Calculated properties

Formula; Symmetry; Case; Functional; Remark; Result
initially clean a-InGaZnO4 carrying 3.4 HF per square nanometre; -; recoil ejection of F from the surface, 6.529 eV primary knock-on atom F, 0.90 Å deeper than the outermost atom, 1 F–In bond to the slab, directed along the normal toward vacuum, 1.16 nm² cell, 0 K, one simulation; r²SCAN molecular dynamics; "the fragment may still share charge with the slab where its flight was stopped; a learned potential made the glass"; "PE gain (t = 6.73 fs) 0.66 eV; PE gain (t = 14.03 fs) 1.75 eV; PE gain (t = 20.78 fs) 2.52 eV; PE gain (t = 29.66 fs) 3.22 eV; PE gain (t = 40.16 fs) 3.71 eV; PE gain (t = 50.66 fs) 3.94 eV"
gaseous WCl4(NH2); -; name: amidotetrachlorotungsten; binary-encounter-Bethe (BEB) theory on G0W0 levels//ωB97X-D3(BJ); not checked against measurements; "total ionisation cross section σ_ion for 10 eV electrons 0.109 Å²; total ionisation cross section σ_ion for 12 eV electrons 0.596 Å²; total ionisation cross section σ_ion for 15 eV electrons 3.36 Å²; total ionisation cross section σ_ion for 20 eV electrons 8.67 Å²; total ionisation cross section σ_ion for 30 eV electrons 15.5 Å²; total ionisation cross section σ_ion for 50 eV electrons 20.7 Å²"
I at one Si site 2.7 Å deep in the Si-terminated hexagonal MoSi2(10-11) slab; -; -; BEEF-vdW on rescaled rev-vdW-DF2 geometries; "the same calculation in rev-vdW-DF2 missed its lab check on pure metals; metastable, as a structure with a displaced host atom lies over 1 eV lower"; "reaction energy for substituting I for Si, consuming HI(g) and yielding ½ H2(g) and Si(s) 4.14 eV; segregation energy relative to the equivalent site 4.5 Å below the surface (negative if this site is favored) -0.57 eV"
Si0.5Ge0.5(100), with OH on each dimer's Si and H on its Ge, on alternate sides of the row; -; "band of the Si-O stretch of OH bonded to Si (mixed with the bend of OH bonded to Si; motion of the slab's own bonds; the lower in wavenumber of 2 such; 3 modes per cell) at the reacting site before the step O-H* + SiMe3(NMe2) → O-SiMe3* + HNMe2, computational cell 1.2 nm² in area"; r²SCAN+rVV10; one random arrangement of the alloy; "ν̃_harm of the band's lowest-wavenumber component 792 cm^-1; harmonic wave number of the uppermost mode in the band 813 cm^-1; vibrational wavenumber (harmonic, probing field normal to the surface) 812 cm^-1; harmonic frequency ω as probed by a surface-parallel IR field 802 cm^-1"
bare Rh(111); -; "N atom (in CH3N; bonded to C, and to 3 Rh of the surface) of the adsorbed product of the step NMe2* → NMe* + CH3* (earlier: NMe2 is adsorbed alone), coverage 1.01 per nm²"; r²SCAN on r²SCAN+rVV10 geometries; the product may have lower forms; "ground-state Bader charge of N -0.90 e; final-state partial charge on N from Bader analysis, including the charge of the core hole -1.01 e; gain in QTAIM electron population of the adsorbate due to the core hole (exaggerates the charge transfer) 1.00"
ZrF on Al-terminated ZrAl3(110) with the ZrAl₃-type (D0₂₃) structure; -; -; rev-vdW-DF2; -; "Bader charge on the adsorbate (net) 0.61 e; work-function difference between the surface with and without the adsorbate, one adsorbate per 1.47 nm² 0.44 eV; ω_max of the adsorbate (harmonic) 603 cm^-1"
Hf0.5Zr0.5O2 (polar orthorhombic Pca2₁) doped with Eu on 6.25% of the cation sublattice and charge-balanced by vacancies on 1.56% of O sites; -; zero stress, single Hf15Zr15Eu2O63 SQS cell, homogeneous polarization switching with polar and spacer layers interchanged; DFT (LDA); "the same calculation in r2SCAN+rVV10 missed its lab check; real films switch at far lower fields"; "intrinsic coercive field for forward switching, from the steepest slope of the energy path 9.8 MV/cm; intrinsic coercive field from the maximum slope of the switching path, backward 6.7 MV/cm"
zinc-blende GaP; F-43m; Ta on Ga's site, net spin 2 μB at charge 0 and 1 μB at charge -1; DD-r²SCAN; the spin is unsure; "acceptor ionization energy (-1/0) 2.22 eV; transition level ε(-1/0) measured down from the CBM 0.13 eV"
Si(100)-(2×1) with H-saturated dimers (1 H on each dimer Si); -; one impact of a neutral 25 eV Ne atom, normal incidence, b = 1.92 Å and 0.14 Å to Si atoms at 1.2 Å and 2.5 Å below the top respectively, Ts = 0 K, depth counted from the highest atom of the host, positive below; r²SCAN molecular dynamics; one trajectory, not a mean; "lattice kinetic energy of the slab at time 217.2 fs 5.99 eV; lattice kinetic energy of the slab at time 259 fs 5.55 eV"
hydroxylated bixbyite Y2O3(111) surface with 3.1 bridging OH groups per nm²; -; "O atom (in C2F3O2; bonded to C, and to Y of the surface) of the adsorbed product of the step OH* + CF3COOH → O2CCF3* + H2O, 0.52 nm⁻² coverage"; r²SCAN ΔSCF on r²SCAN+rVV10 geometries; "its lab check passed, but had no case like this; the product may have lower forms"; initial-state component of the O 1s binding energy shift with respect to the substrate line 2.32 eV
Ga2O3 with an amorphous structure; -; O atom (bonded to 3 Ga at 1.82 to 2.00 Å), defect-free, melt-quenched sample 6; DFT-r2SCAN; "such values missed their lab check; a learned potential made the glass"; "¹⁷O C_Q 5.70 MHz; electric field gradient asymmetry parameter 0.38"
orthorhombic ZrSi2; Cmcm; self-supporting film (orientation (010), thickness 4.71 nm), 31 atomic planes, Si termination top and bottom, bulk-truncated d12(Si–Zr) = 2.14 Å, 300 K, I ∥ [100]; PBEsol on rescaled r²SCAN geometries; not checked against measurements; "ballistic conductance normalised to width 19.4 G₀/nm; ballistic conductance normalised to cross-sectional area 0.321 ×10¹⁵ S/m²; bulk-normalized ballistic conductance per area 0.945; fraction of bulk conductivity at the same constant scattering time 0.769"
hydroxylated bixbyite In2O3(111), with 3.4 bridging OH per nm²; -; "C atom (in C4H13N2OSn; bonded to 3 H and N; one of 4 alike) of the adsorbed product of the step O-Sn(NMe2)3* + H2O → O-Sn(NMe2)2(OH)* + HNMe2 (earlier: Sn(NMe2)4 binds at O-H and loses NMe2 as HNMe2), coverage 0.56 per nm²"; PBEsol ΔSCF on r²SCAN+rVV10 geometries; "not checked against measurements; the product may have lower forms"; ΔEB(C 1s) vs. gas-phase Sn[N(CH3)2]4 (C bonded to 3 H and N) -1.23 eV
N-site-doped AlN (P63mc, [O]/([O]+[N]) = 2.78%, N_O = 1.3×10²¹ cm⁻³); -; neutral dopants arranged periodically, fixed undoped r2SCAN cell, without spin-orbit interaction; TASK on r²SCAN geometries; not checked against measurements; "shift of the valence band maximum on doping, referenced to the host atomic cores -0.062 eV; retained spectral weight at the valence band maximum (VBM) 97 %; O character of the VBM 0.4 %; energy shift of the bottom of the conduction band on doping, with the cores of the host atoms lined up -0.324 eV; conduction-band-edge spectral weight after doping 89 %; O-projected weight of the conduction-band edge 5.8 %"
α-Al2O3; R-3c; Ca on Al's site next to Zr on Al's site, charge +1, spin 1/2, about C1 symmetry, nucleus: Al with 6 O at 1.80 to 2.01 Å, 1.97 Å from the atom with the most spin; PBEsol on HSE06 geometries; the isotropic part lacks core polarization; "isotropic ²⁷Al HFCC -12.6 MHz; ²⁷Al dipolar hyperfine coupling b (A∥ = a_iso + 2b) -0.57 MHz"
amorphous-phase As2Se3; -; reaction As-Se + NH3 → As-NH2 + H-Se of one molecule with one As-Se bond, a single typical 2.5 Å bond between the attacked As (bound to 3 Se) and the leaving Se (bound to 2 As, bond angle 88°); r²SCAN on r²SCAN+rVV10 geometries; "the same calculation in r2SCAN+rVV10 missed its lab check on reaction energies; a learned potential made the glass; the attacked bond doesn't fully break"; ΔE_rxn (vs. free molecule + empty glass, negative = favourable) 1.28 eV